Simulation summary

hydroxylated cubic bixbyite In₂O₃(111) (3.4 bridging OH/nm²), surface In atom (bonded to 5 O, and to O of the adsorbate; 1.4 Å below the adsorbate-free surface's top heavy atom; one of 2 alike) beside reacted HCOOH (split into CHO2 (on In) and H (on O)), coverage 0.56 per nm²
functional: PBEsol ΔSCF on r2SCAN+rVV10 geometries
remark: other products may be lower
XPS chemical shift of In 3d5/2 from the substrate component: 0.26 eV

clean InP(110), surface In atom (bonded to 3 P, and to O of the adsorbate; 0.5 Å below the adsorbate-free surface's top heavy atom) beside intact adsorbed iPrOH, coverage 0.68 per nm²
functional: HSE06 ΔSCF on r2SCAN+rVV10 geometries
remark: its lab check passed, but had no case like this
XPS chemical shift of In 3d5/2 from the substrate component: 0.13 eV